Computed values

At the HISS + transition-state theory with r²SCAN prefactors level, one Cl atom replacing one O atom in amorphous In-Ga-Zn oxide (In:Ga:Zn atomic ratio 10:1:1) (average over sites) (remark: a learned potential made the glass; not checked against measurements; a lower hop is often missed; one hop doesn't show how mobile it is) shows a log10 Γ for the lowest-barrier hop of Cl to another site, Γ in s⁻¹, q = +1, 100 °C of -8.4, a log10 Γ for the lowest-barrier hop of Cl to another site, Γ in s⁻¹, q = +1, 250 °C of -2.2 and a log10 Γ for the lowest-barrier hop of Cl to another site, Γ in s⁻¹, q = +1, 400 °C of 1.3.
At the r²SCAN on HSE06 geometries level, the Cu(i)–C(O) complex in α-aluminum oxide (charge 0, spin 1/2, about C1 symmetry, nucleus: O with 4 Al at 1.92 to 2.07 Å and 1 Cu at 2.05 Å, 2.05 Å from the atom with the most spin) (remark: in a test radical the isotropic part was over 25% off the all-electron value) shows an isotropic ¹⁷O HFCC of -39.7 MHz and an axial component of the ¹⁷O hyperfine tensor, (A∥ − A_iso)/2 of -7.83 MHz.